Crystal; Space group; System; Theory; Remark; Result
Zr₂MoSi₂; P4/mbm, No. 127; V_Zr⁰, periodic cell with 30 atoms; PBEsol; -; density of states within about 0.4 eV of the Fermi level 0.496 states/eV per atom
Nb₄Rh; R-3m, No. 166; -; HSE06; -; calculated band gap 0.00 eV
CdZnS₂; Pmc2₁, No. 26; (110) slab, 3.4 Å slab; HISS; -; calculated band gap 3.84 eV
Sr₂ZnGa₄Al₃; P-4m2, No. 115; V_Al⁰ (5-fold site), periodic cell with 30 atoms; r2SCAN+rVV10; -; density of states within about 0.4 eV of the Fermi level 0.304 states/eV per atom
ScSbTe; Pnma, No. 62; (010) slab, 8.1 Å slab; optPBE-vdW; -; surface energy 0.78 J/m2
Mg2Cd3STe4; R3m; (11-20) surface, 6.7 Å film; PBEsol; -; ionization potential 5.46 eV
Ag₃Au₂In; P1, No. 1; -; BLYP; doubtful: it includes the strain energy of another functional's geometry; energy of mixing from Ag5In and Au5In in the R32 structure -42.74 meV/atom
Sc₄RhGa₃; P4/mmm, No. 123; (110) slab, 11.6 Å slab; HSEsol; -; work function 4.07 eV